Compound	System	Method	Remark	¹⁷O NMR quadrupolar coupling parameter C_Q [MHz]	Asymmetry ηQ of the quadrupole coupling tensor
low-density a-InGaZnO₄ model with ρ = 4.75 g·cm⁻³	O atom (bonded to 2 In and 1 Ga at 1.85 to 2.14 Å), defect-free, quenched sample 5	r²SCAN	such values missed their lab check; a learned potential made the glass	3.28	0.54